{"formula": "AuCu₃Pd", "sg": "Cm, #8", "xc": "LDA", "remark": "doubtful: it includes the strain energy of another functional's geometry", "mixing enthalpy with respect to I4/m PdCu₄ and I4/m PdAu₄ [meV per atom]": -13.10}